Simulation summary

(111) surface of germanium with every outermost atom terminated by a single hydrogen atom, etch step (*Ge)SiHF2 + HF(g) + H2O(g) → *GeH + H2O(g) + SiHF3(g) (HF breaking the last Si-Ge back bond, with H2O as the proton's relay), 1.25 nm² supercell; HSE06-D3(BJ)//r2SCAN+rVV10 (remark: its k-points omit Γ, so the gap may be too wide); calculated gap of the thin slab with its surface states (before the step) 1.82 eV; highest occupied level of the slab (before the step, relative to vacuum) -5.07 eV; lowest unoccupied level of the slab (before the step, relative to vacuum) -3.26 eV